DFT results

With DD-PBE0 on HSE06 geometries, we obtain for a substitutional copper dopant (CuSi) in Si (charge 0, spin 1/2, about Cs symmetry, nucleus: Cu with 4 Si at 2.28 to 2.37 Å, part of the defect, 2.37 Å from the atom with the most spin) (remark: transition-metal guests' couplings missed their lab check; not the lowest state that a search found; not HSE06's ground state; may be spin-contaminated; sensitive to the k-mesh; rough, as it's sensitive to the k-mesh; the orbital term is left out, and may be large) a ⁶³Cu anisotropic hyperfine constant b (A∥ = a + 2b) of -58.3 MHz.